DFT results

## baddeleyite-type hafnium oxide, nitrogen interstitial (Nᵢ), net spin moment: 0 μB for charge +3, 1 μB for charge +2
r2SCAN results
remark: this method missed its lab check
E(2+/3+) - E_VBM: 0.23 eV
E_CBM - E(2+/3+): 4.36 eV